Simulation summary

orthorhombic LiNb3O8 (lithium triniobate) (space group Cmcm), Mg incorporated on the Li sublattice (MgLi), at the chemical potential limit most favorable to the defect by r²SCAN with HSE06 band edges (remark: further charges may be stable) → formation energy with the Fermi level at midgap -0.64 eV
ZB gallium arsenide, Sn incorporated on the Ga sublattice next to N incorporated on the As sublattice (SnGa–NAs) by DFT-r2SCAN → charge-state transition level (+/0) referenced to the VBM 0.75 eV, acceptor ionization energy (0/-) 0.93 eV